[RPBE on r2SCAN geometries] Hf [#194], tin diffusing by the vacancy mechanism, substitutional on the Hf site, paired with V_Hf (remark: the same calculation in r2SCAN missed its lab check on differences between solutes): activation energy of diffusion with equilibrium vacancies = 3.05 eV, activation energy of diffusion at a fixed vacancy concentration = 0.81 eV